Computed values

Q: What does DFT-r2SCAN give for La2Ge in I4/mmm, tetragonal?
A: The heat of formation is -0.7 eV/atom.

Task: estimate the DFT-HSE06 result for SrFe4O7 in P-31c, trigonal.
Answer: calculated min. direct gap 3.41 eV